DFT results

At the DFT (LDA) level, Ru2CoAl3 (space group P-3m1) shows a density of states N(E) averaged over approximately EF ± 0.4 eV of 0.742 states/eV per atom. At the DFT-r2SCAN level, a Ge substitutional on C in rock salt zirconium monocarbide (substitution level 1/16) shows a density of states N(E) averaged over approximately EF ± 0.4 eV of 0.149 states/eV per atom. According to HSE03, a Ga substitutional on Al (3-fold site) in Al5Ba3 (space group P6_3/mmc) (substitution level 1/20) has a density of states N(E) averaged over approximately EF ± 0.4 eV of 0.391 states/eV per atom. According to DFT-HSE06, AlC2Hf4Se (space group P-6m2) has a density of states N(E) averaged over approximately EF ± 0.4 eV of 0.188 states/eV per atom. According to r²SCAN+D3(BJ)-ATM+SOC, C8Ta5Ti3 (space group C222) has a density of states N(E) averaged over approximately EF ± 0.4 eV of 0.289 states/eV per atom. According to DFT-r2SCAN, a Ga substitutional on Co (site 1 of 2) in Co3Fe5 (space group P4/mmm) (substitution level 1/12) has a density of states N(E) averaged over approximately EF ± 0.4 eV of 0.361 states/eV per atom, a spin polarization P close to the Fermi level of -20.59 %, a total spin magnetic moment of the cell of 75.28 μB and a highest spin moment of any atom of 3.007 μB. According to HISS, Al2NbW12 (space group I4/m) has a density of states N(E) averaged over approximately EF ± 0.4 eV of 0.312 states/eV per atom and an enthalpy of mixing ΔH_mix from the I4/m end members AlW4 and NbW4 of 10.75 meV per atom. At the DFT-r2SCAN level, an Y substitutional on Sc in CoInIrSc (space group F-43m) (substitution level 1/8) shows a density of states N(E) averaged over approximately EF ± 0.4 eV of 0.380 states/eV per atom. At the r²SCAN+D3(BJ) level, a neutral C vacancy defect (site 3 of 4) in C2MoW3 (space group P2/m) (36-atom host supercell) shows a density of states N(E) averaged over approximately EF ± 0.4 eV of 0.472 states/eV per atom. According to vdW-DF, a Zr substitutional on Nb in 1T-niobium diselenide (11.1% Zr substitution) has a density of states N(E) averaged over approximately EF ± 0.4 eV of 0.558 states/eV per atom. According to r²SCAN-L, BaSi2 (barium disilicide) (space group P6/mmm) has a density of states N(E) averaged over approximately EF ± 0.4 eV of 0.544 states/eV per atom. At the MS0 level, Ba4GeP (space group P4/mmm) shows a density of states N(E) averaged over approximately EF ± 0.4 eV of 0.516 states/eV per atom. According to DFT-r2SCAN, Ba2Au5Ag5 (space group Pmmm) has a density of states N(E) averaged over approximately EF ± 0.4 eV of 0.384 states/eV per atom. According to DFT-HSE06, HfTaCrN3 (space group C2/m) has a density of states N(E) averaged over approximately EF ± 0.4 eV of 0.220 states/eV per atom, a spin polarization P close to the Fermi level of 18.68 % and a highest spin moment of any atom of 3.128 μB. At the optB88-vdW level, a vanadium substitutional on Nb (8-fold site) in CrMo3Nb4 (space group P4/mmm) (substitution level 1/16) shows a density of states N(E) averaged over approximately EF ± 0.4 eV of 0.800 states/eV per atom. At the DFT-PBEsol level, a Be substitutional on Al (next to 3 C) in Al8C3N4 (space group R-3m) (substitution level 1/24) shows a density of states N(E) averaged over approximately EF ± 0.4 eV of 0.121 states/eV per atom. According to r²SCAN+SOC, a Ca substitutional on Sr (4-fold site) in Mg2Sr3 (space group P4/mbm) (substitution level 1/18) has a density of states N(E) averaged over approximately EF ± 0.4 eV of 0.966 states/eV per atom. According to DFT-HSE06, La2AsTe (space group Pmmn) has a density of states N(E) averaged over approximately EF ± 0.4 eV of 0.319 states/eV per atom, a shear modulus (VRH average) of 35.51 GPa, a Young's modulus E in the Hill approximation of 89.71 GPa, a VRH Poisson's ratio of 0.263, an aggregate compressional wave velocity VP of 4.185 km/s and a polycrystalline transverse sound velocity of 2.372 km/s. According to optB88-vdW, L12 TiIr3 (space group Pm-3m) has a density of states N(E) averaged over approximately EF ± 0.4 eV of 0.738 states/eV per atom. At the DFT-r2SCAN level, CuPt4 (space group I4/m) shows a density of states N(E) averaged over approximately EF ± 0.4 eV of 1.045 states/eV per atom, a shear modulus (VRH average) of 64.71 GPa, a Young's modulus E in the Hill approximation of 178.7 GPa, an elastic modulus C11 of 315.2 GPa, an elastic modulus C12 of 201.6 GPa and an elastic modulus C13 of 228.3 GPa. According to DFT-r2SCAN, Nb substituting for Al (11-fold site) in Cu2Al3 (space group P-3m1) (1 in 18) has a density of states N(E) averaged over approximately EF ± 0.4 eV of 0.287 states/eV per atom. According to DFT (LDA), Zn substituting for Ag in AgCu3 (space group P4/mmm) (25% Zn) has a density of states N(E) averaged over approximately EF ± 0.4 eV of 0.284 states/eV per atom. At the r²SCAN+rVV10 level, a neutral Si-on-Co antisite (6-fold site) in Zr4Co7Ge3Si3 (space group R3m) (34-atom cell) shows a density of states N(E) averaged over approximately EF ± 0.4 eV of 0.606 states/eV per atom. At the DFT-HSE06 level, a neutral As vacancy defect in Al3AsGaN3 (space group P3m1) (32-atom host supercell) shows a density of states N(E) averaged over approximately EF ± 0.4 eV of 0.120 states/eV per atom.